DFT results

Crystal; Case; Method; Remark; Result
an isolated pair of neutral Cs and Au atoms; lowest electronic state found, classical scattering by the repulsive part of the potential, by centre-of-mass energy; scalar-relativistic CCSD(T); "not checked against measurements; less sure, as one determinant describes the pair poorly"; "elastic momentum-transfer cross section Qm at 1000 eV 2.32 Å²; elastic momentum-transfer cross section Qm at 3000 eV 1.29 Å²"
isolated neutral Ne–Ru atom pair; vs. Ecm, classical scattering on the repulsive part of V(r), lowest state found; scalar-relativistic ωB97M-V; not checked against measurements; "elastic momentum-transfer cross section Qm at 100 eV 3.12 Å²; elastic momentum-transfer cross section Qm at 300 eV 1.80 Å²; elastic momentum-transfer cross section Qm at 1000 eV 0.915 Å²; elastic momentum-transfer cross section Qm at 3000 eV 0.430 Å²"
an isolated pair of neutral H and Hf atoms; lowest electronic state found, classical scattering by the repulsive part of the potential, by centre-of-mass energy; scalar-relativistic MP2; not checked against measurements; "elastic momentum-transfer cross section Qm at 100 eV 1.16 Å²; elastic momentum-transfer cross section Qm at 300 eV 0.567 Å²; elastic momentum-transfer cross section Qm at 1000 eV 0.221 Å²; elastic momentum-transfer cross section Qm at 3000 eV 0.0820 Å²"
isolated neutral Zn–Pd atom pair; vs. Ecm, classical scattering on the repulsive part of V(r), lowest state found; scalar-relativistic MP2; not checked against measurements; "elastic momentum-transfer cross section Qm at 100 eV 4.24 Å²; elastic momentum-transfer cross section Qm at 300 eV 2.68 Å²; elastic momentum-transfer cross section Qm at 1000 eV 1.45 Å²"
isolated neutral P–Co atom pair; vs. Ecm, classical scattering on the repulsive part of V(r), lowest state found; scalar-relativistic LDA; not checked against measurements; "elastic momentum-transfer cross section Qm at 100 eV 2.77 Å²; elastic momentum-transfer cross section Qm at 300 eV 1.73 Å²; elastic momentum-transfer cross section Qm at 1000 eV 0.877 Å²; elastic momentum-transfer cross section Qm at 3000 eV 0.409 Å²"
an isolated pair of neutral I and Hf atoms; lowest electronic state found, classical scattering by the repulsive part of the potential, by centre-of-mass energy; scalar-relativistic CCSD(T); "not checked against measurements; less sure, as one determinant describes the pair poorly"; "elastic momentum-transfer cross section Qm at 100 eV 5.89 Å²; elastic momentum-transfer cross section Qm at 300 eV 3.72 Å²; elastic momentum-transfer cross section Qm at 1000 eV 2.09 Å²"
isolated neutral La–Tl atom pair; vs. Ecm, classical scattering on the repulsive part of V(r), lowest state found; scalar-relativistic CCSD(T); "not checked against measurements; less sure, as one determinant describes the pair poorly"; "elastic momentum-transfer cross section Qm at 1000 eV 2.35 Å²; elastic momentum-transfer cross section Qm at 3000 eV 1.32 Å²"
an isolated pair of neutral He and Pb atoms; lowest electronic state found, classical scattering by the repulsive part of the potential, by centre-of-mass energy; scalar-relativistic Hartree-Fock; not checked against measurements; "elastic momentum-transfer cross section Qm at 100 eV 2.00 Å²; elastic momentum-transfer cross section Qm at 300 eV 1.01 Å²; elastic momentum-transfer cross section Qm at 1000 eV 0.430 Å²; elastic momentum-transfer cross section Qm at 3000 eV 0.170 Å²"
isolated neutral K–Ge atom pair; vs. Ecm, classical scattering on the repulsive part of V(r), lowest state found; scalar-relativistic MP2; not checked against measurements; "elastic momentum-transfer cross section Qm at 100 eV 3.83 Å²; elastic momentum-transfer cross section Qm at 300 eV 2.19 Å²; elastic momentum-transfer cross section Qm at 1000 eV 1.08 Å²; elastic momentum-transfer cross section Qm at 3000 eV 0.531 Å²"
isolated neutral Ti–Sn atom pair; vs. Ecm, classical scattering on the repulsive part of V(r), lowest state found; scalar-relativistic CCSD(T); "not checked against measurements; less sure, as one determinant describes the pair poorly"; "elastic momentum-transfer cross section Qm at 100 eV 4.61 Å²; elastic momentum-transfer cross section Qm at 300 eV 2.76 Å²; elastic momentum-transfer cross section Qm at 1000 eV 1.43 Å²; elastic momentum-transfer cross section Qm at 3000 eV 0.735 Å²"
an isolated pair of neutral Co and Au atoms; lowest electronic state found, classical scattering by the repulsive part of the potential, by centre-of-mass energy; scalar-relativistic ωB97M-V; not checked against measurements; "elastic momentum-transfer cross section Qm at 100 eV 4.43 Å²; elastic momentum-transfer cross section Qm at 300 eV 2.82 Å²; elastic momentum-transfer cross section Qm at 1000 eV 1.61 Å²; elastic momentum-transfer cross section Qm at 3000 eV 0.905 Å²"
isolated neutral H–La atom pair; vs. Ecm, classical scattering on the repulsive part of V(r), lowest state found; scalar-relativistic MP2; not checked against measurements; "elastic momentum-transfer cross section Qm at 100 eV 1.37 Å²; elastic momentum-transfer cross section Qm at 300 eV 0.621 Å²; elastic momentum-transfer cross section Qm at 1000 eV 0.224 Å²"
isolated neutral H–As atom pair; vs. Ecm, classical scattering on the repulsive part of V(r), lowest state found; scalar-relativistic LDA; not checked against measurements; "elastic momentum-transfer cross section Qm at 100 eV 0.878 Å²; elastic momentum-transfer cross section Qm at 300 eV 0.381 Å²; elastic momentum-transfer cross section Qm at 1000 eV 0.135 Å²; elastic momentum-transfer cross section Qm at 3000 eV 0.0427 Å²"
an isolated pair of neutral Ru and Cs atoms; lowest electronic state found, classical scattering by the repulsive part of the potential, by centre-of-mass energy; scalar-relativistic PBE0; not checked against measurements; "elastic momentum-transfer cross section Qm at 100 eV 5.38 Å²; elastic momentum-transfer cross section Qm at 300 eV 3.53 Å²; elastic momentum-transfer cross section Qm at 1000 eV 1.99 Å²; elastic momentum-transfer cross section Qm at 3000 eV 1.08 Å²"
an isolated pair of neutral Rb and Pd atoms; lowest electronic state found, classical scattering by the repulsive part of the potential, by centre-of-mass energy; scalar-relativistic LDA; not checked against measurements; "elastic momentum-transfer cross section Qm at 100 eV 4.60 Å²; elastic momentum-transfer cross section Qm at 300 eV 3.01 Å²; elastic momentum-transfer cross section Qm at 1000 eV 1.71 Å²; elastic momentum-transfer cross section Qm at 3000 eV 0.895 Å²"
isolated neutral In–Bi atom pair; vs. Ecm, classical scattering on the repulsive part of V(r), lowest state found; scalar-relativistic PBE0; not checked against measurements; "elastic momentum-transfer cross section Qm at 100 eV 5.88 Å²; elastic momentum-transfer cross section Qm at 300 eV 3.92 Å²; elastic momentum-transfer cross section Qm at 1000 eV 2.29 Å²; elastic momentum-transfer cross section Qm at 3000 eV 1.28 Å²"